Crystal; Space group; Functional; Remark; Volume [Å³/atom]
RuNiAu2; P4mm; r²SCAN; doubtful: the cells may be in different spin or electronic states, so their differences needn't come from the stated change; 14.8